DFT results

Within r²SCAN, BaLaCuS3 (Pnma) is found to have a K_0 of 65 GPa.
Within r²SCAN, KBaCu4S4 (Cmmm) is found to have a K_0 of 61 GPa.
Within r²SCAN, TiW2Au (P4/nmm) is found to have a K_0 of 222 GPa.
Within r²SCAN, WMn4Sn4 (C2/m) is found to have a K_0 of 70 GPa.